At the HSE06 ΔSCF on r2SCAN geometries level, a random atom in amorphous In-Zn oxide (In:Zn = 1:3) (defect-free) (remark: not checked against measurements; a learned potential made the glass) shows an average In 3d chemical shift from the mean indium binding energy in the defect-free film (14 sites) of 0.02 eV, a lowest In 3d core-level shift among 14 sites, relative to the mean In 3d binding energy of the defect-free film of -0.28 eV, a highest In 3d core-level shift among 14 sites, relative to the mean In 3d binding energy of the defect-free film of 0.44 eV, a 1σ scatter in ΔEB(In 3d) over 14 sites of 0.19 eV, an average In 3d binding energy shift of the 5 In atoms coordinated by 5 O, with respect to the In average in the defect-free film of -0.03 eV and an average In 3d binding energy shift of the 9 In atoms coordinated by 6 O, with respect to the In average in the defect-free film of 0.05 eV. At the HSE06 on r2SCAN geometries level, an O atom (bonded to 3 Ga; 3.47 Å from the defect) at interstitial H (charge -1; as H on metal; nearest metals In at 1.8 Å, In at 2.0 Å, Ga at 2.8 Å, Ga at 2.8 Å and In at 3.2 Å) in amorphous In-Ga oxide (In:Ga = 1:5) (remark: such values missed their lab check; a learned potential made the glass; usually not the lowest form at this charge; includes a lasting rearrangement of the glass) shows a C_Q (e²qQ/h) of ¹⁷O of 6.49 MHz. At the LAK on r2SCAN geometries level, an O atom (bonded to 1 In and 2 Ga; 2.69 Å from the defect) at interstitial H (charge +1; as a hydroxyl; nearest metals Ga at 2.4 Å, In at 2.8 Å, Ga at 2.8 Å, Ga at 3.0 Å and In at 3.1 Å) in amorphous In-Ga-Zn oxide (In:Ga:Zn = 1:4:1) (remark: such values missed their lab check; a learned potential made the glass) shows a C_Q (e²qQ/h) of ¹⁷O of -4.26 MHz. According to B2GP-PLYP-D3(BJ)//ωB97X-D3(BJ), the gas-phase dissociation NiCl2(tmeda) → NiCl(tmeda) + Cl (tmeda: tetramethylethylenediamine) (remark: not checked against measurements) has a bond dissociation energy (BDE) at 0 K of 3.16 eV. According to PBEsol with a finer k-mesh on r2SCAN+rVV10 geometries, a (001)-oriented SrRuO3/P4mm-PbTiO3/SrRuO3 heterostructure with RuO2-terminated electrodes under short-circuit boundary conditions (17 cation planes thick, ending in PbO, cubic perovskite SrRuO3 strained to fit the film, abrupt single-domain model, with Ca in place of all the outermost cations at its top interface, at the top electrode) (remark: the same calculation in r2SCAN+rVV10 missed its lab check; sensitive to spin; a band edge is near the Fermi level in r2SCAN+rVV10, so carriers may spill into the film; includes any change in the interface's bonding) has an electron barrier with polarization pointing away from the electrode minus that with it pointing toward the electrode of 1.27 eV. According to RPBE on rescaled PBEsol geometries, aluminum as a solute on the (110) face of W in Im-3m (referenced to substitutional Al on a mid-terrace W site in the topmost layer, unreconstructed stepped (5 4 -1) with 11.6 Å terraces and step edges parallel to [1-11], one Al every 8.2 Å along the step direction) (remark: not checked against measurements) has a site energy for substitution of a step-edge W atom of -0.17 eV, a site energy for substitution of a top-layer W atom at the foot of the step of 0.82 eV, an energy of the adatom site at the step, with the extra W atom at its bulk chemical potential of -0.06 eV and a terrace adatom site energy E_site (bulk reference for the extra host W atom) of 0.72 eV. According to ωB97M-V//r2SCAN+rVV10, the ligand transfer F* + Hhfac → hfac* + HF, which hands hfac to the added Al atom (originally bonded to 5 F) on α-AlF3(01-12) with one added AlF3 unit (1.92 nm² cell) (remark: not checked against measurements) has an adsorption energy E_ads prior to reaction, with negative values for exothermic adsorption of -1.78 eV, a ΔE from separated reactants to adsorbed products, prior to desorption of 0.18 eV and a reaction energy ΔE = E(separated products) − E(separated reactants), lowest-energy surface structure found of -0.64 eV. According to r2SCAN+rVV10, a free-standing (211) slab of antipolar orthorhombic (Pbca) Hf0.5Zr0.5O2 with 5 cation layers (Miller indices w.r.t. a = 10.0, b = 5.2, c = 5.1 Å, alternating Hf/Zr planes, free in-plane lattice, areas normalized to the unrelaxed cut, clean) (remark: not checked against measurements) has a surface energy per unit area (mean of both faces) of 1.51 J m⁻², an energy with respect to the bulk monoclinic (P21/c) phase of 447.2 meV per cation, a polymorph energy of the bulk from which the slab was cut, measured from the monoclinic (P21/c) bulk of 21.6 meV per cation and an abs(E_vac(top face) − E_vac(bottom face)) of 0.06 eV.